Simulation summary

- low-cristobalite SiO2(101) carrying 4.9 single (Q³) SiOH groups per 100 Å², reaction Ta-O-H* + ZnEt2 → Ta-O-ZnEt* + C2H6 (next cycle's ligand exchange; following O-H* + TaCl5 → O-TaCl4* + HCl and then O-TaCl4* + H2O → O-TaCl3(OH)* + HCl and then O-TaCl3(OH)* + H2O → O-TaCl2(OH)2* + HCl and then O-TaCl2(OH)2* + H2O → O-TaCl(OH)3* + HCl and then O-TaCl(OH)3* + H2O → O-Ta(OH)4* + HCl; the grafted Ta is bonded to one O and one OH of the surface), periodic cell with a 1.63 nm² cross section: transition-state theory on HSE06-D3(BJ)//r²SCAN+rVV10 (remark: r2SCAN+rVV10 missed its lab check on barriers) base-10 logarithm of the forward reaction rate (s⁻¹ per vacant site) for the gaseous reactant at 1 Torr and 300 °C 4.2, base-10 logarithm of the forward reaction rate (s⁻¹ per vacant site) for the gaseous reactant at 1 Torr and 400 °C 3.6, base-10 logarithm of the forward reaction rate constant (s⁻¹) from the adsorbed complex at 100 °C 9.6, base-10 logarithm of the forward reaction rate constant (s⁻¹) from the adsorbed complex at 200 °C 10.1, base-10 logarithm of the forward reaction rate constant (s⁻¹) from the adsorbed complex at 300 °C 10.5, base-10 logarithm of the forward reaction rate constant (s⁻¹) from the adsorbed complex at 400 °C 10.7